Simulation summary

Mo4TaSc in F-43m, Zr-for-Sc substitution, 1 out of 4
functional: DFT-PBE
substitution energy E_sub: -0.25 eV

Hf3NbN4 in C2/m
functional: DFT-PBE
electronic DOS in a window of about ±0.4 eV centered on the Fermi energy: 0.323 states/eV per atom

B2 MnNi, (1 1 0) slab, 4.1 Å thick layer
functional: vdW-DF-cx
net spin moment: 2.23 μB/atom

Zr2CSn MAX phase, Ge-for-Sn substitution, doped with 12.5% germanium
functional: DFT-r2SCAN
electronic DOS in a window of about ±0.4 eV centered on the Fermi energy: 0.340 states/eV per atom